We ran r2SCAN on Ag2LiSb (I4/mmm) and found that its bulk modulus B0 is 64 GPa.

When TbNdCa3Te2Se3 (R3m) is calculated with r2SCAN+rVV10, the bulk modulus B0 is 58 GPa.

We ran r2SCAN+U+rVV10 on CuTeBrCl4 (C2) and found that its bulk modulus B0 is 19 GPa.

We ran r2SCAN on Sn5TeS4 (Pnma) and found that its bulk modulus B0 is 22 GPa.

When Bi7Te10I (P3m1) is calculated with r2SCAN+rVV10, the bulk modulus B0 is 28 GPa.

We ran r2SCAN on Sr4HfN4 (P-1) and found that its bulk modulus B0 is 77 GPa.

When InY3N2 (P63/mmc) is calculated with r2SCAN, the bulk modulus B0 is 107 GPa.

When LaCu3Ga4O12 (Im-3) is calculated with r2SCAN+U, the bulk modulus B0 is 214 GPa.

When WMoS4 (Pmma) is calculated with r2SCAN+rVV10, the bulk modulus B0 is 59 GPa.

When Ir2CoKTe8 (P-1) is calculated with r2SCAN, the bulk modulus B0 is 32 GPa.

We ran r2SCAN on Zr4Hf8CaLi3N16 (I4/mmm) and found that its bulk modulus B0 is 246 GPa.

When PbSeO3 (P41) is calculated with r2SCAN, the bulk modulus B0 is 38 GPa.

When Pd2B (Pbcn) is calculated with r2SCAN, the bulk modulus B0 is 189 GPa.

We ran r2SCAN+rVV10 on Be4ZnSe5 (R3m) and found that its bulk modulus B0 is 78 GPa.

When pyrochlore Nb2Cd2O7 is calculated with r2SCAN, the bulk modulus B0 is 165 GPa.

We ran r2SCAN+rVV10 on BaSe3 (P-421m) and found that its bulk modulus B0 is 37 GPa.

When cubic Cu3As is calculated with r2SCAN, the bulk modulus B0 is 113 GPa.

We ran r2SCAN+rVV10 on AlAgTeSe (I212121) and found that its bulk modulus B0 is 53 GPa.

We ran r2SCAN+rVV10 on Mg2LuN2 (P-3m1) and found that its bulk modulus B0 is 78 GPa.

When MnNi2Pt (P4/mmm) is calculated with r2SCAN, the bulk modulus B0 is 195 GPa.

We ran r2SCAN on AlPt7Sr2As3 (I-4m2) and found that its bulk modulus B0 is 137 GPa.

We ran r2SCAN on BaTiO4BF (P63) and found that its bulk modulus B0 is 66 GPa.

We ran r2SCAN+rVV10 on Hf2ScK6Te6Cl3 (P-31m) and found that its bulk modulus B0 is 33 GPa.

When Lu6SeS4 (C2/m) is calculated with r2SCAN, the bulk modulus B0 is 95 GPa.